{"compound": "BaZrSiO5", "space_group": "C2/c", "method": "r2SCAN+SOC", "valence spin splitting [meV]": 0.00, "valence spin splitting coefficient α [eV Å]": 0.00, "conduction spin splitting [meV]": 0.00, "conduction spin splitting coefficient α [eV Å]": 0.00}
{"compound": "CH8BeF4LiNO", "space_group": "P21/c", "method": "r2SCAN+SOC", "valence spin splitting [meV]": 0.00, "valence spin splitting coefficient α [eV Å]": 0.00, "conduction spin splitting [meV]": 0.00, "conduction spin splitting coefficient α [eV Å]": 0.00}
{"compound": "Sr3AcSb2N", "space_group": "Immm", "method": "r2SCAN+SOC", "valence spin splitting [meV]": 0.00, "valence spin splitting coefficient α [eV Å]": 0.00, "conduction spin splitting [meV]": 0.00, "conduction spin splitting coefficient α [eV Å]": 0.00}
{"compound": "K2CdSb(SH)S3", "space_group": "P-1", "method": "r2SCAN+SOC", "valence spin splitting [meV]": 0.00, "valence spin splitting coefficient α [eV Å]": 0.00, "conduction spin splitting [meV]": 0.00, "conduction spin splitting coefficient α [eV Å]": 0.00}
{"compound": "Cs3AtO4", "space_group": "Imm2", "method": "r2SCAN+SOC", "valence spin splitting [meV]": 7, "valence spin splitting coefficient α [eV Å]": 0.24, "conduction spin splitting [meV]": 76}
{"compound": "Na2AgCdCl5", "space_group": "Cmc21", "method": "r2SCAN+SOC", "valence spin splitting [meV]": 77, "conduction spin splitting [meV]": 0.00}
{"compound": "NaLi2CuH4", "space_group": "I-42m", "method": "r2SCAN+SOC", "valence spin splitting [meV]": 0.00, "conduction spin splitting [meV]": 0.00}
{"compound": "C6H9NO6", "space_group": "Cc", "method": "r2SCAN+SOC", "valence spin splitting [meV]": 0.00, "conduction spin splitting [meV]": 0.00}